Simulation summary

Crystal, Functional, Remark, Log10 of the high-pressure rate constant in s⁻¹ (300 °C), Log10 of the high-pressure rate constant in s⁻¹ (400 °C)
gas-phase reaction GaH2(SiH3) → GaH + SiH4, transition-state theory on r²SCAN-D4//PBE0-D3(BJ), not checked against measurements, -0.4, 1.5